Computed values

Within PBEsol, perovskite SrZrO₃ with 1 Mg substituting for Zr and 1 O vacancy per 8 formula units (lowest arrangement found, stress-free, space group P1, pseudocubic axes a ≤ b ≤ c, single domain at 0 K and fixed strain) (remark: not checked against measurements; the cell is polar, so this may be a frozen ferroelectric's response) is found to have an effective k value along b over ±1 MV/cm of 35.2, a change in b-axis polarization from 0 to 1 MV/cm, for the stiffer sign of the field of 3.01 μC/cm2, an energy stored per unit volume in a 1 MV/cm field along the stiffer of the ±b directions of 1.50 J/cm³, a ΔP_b from 0 to 1 MV/cm (E ∥ b, softer sense) of 3.05 μC/cm2 and an energy storage density at 1 MV/cm along b, in the softer direction of 1.53 J/cm³.